[Ru(C2H3N)(H2O)5]³⁺ complex in water, octahedral, doublet, ligand bound by 1 N; ligand, in any protonation state: acetonitrile
functional: B3LYP-D4/C-PCM with 12 explicit outer waters
avg. d(Ru–N_ligand): 1.989 angstrom
d_avg(Ru–OH₂): 2.045 angstrom
number of H-bonds donated to outer-shell waters: 10
total number of HBs accepted from the outer solvating waters: 1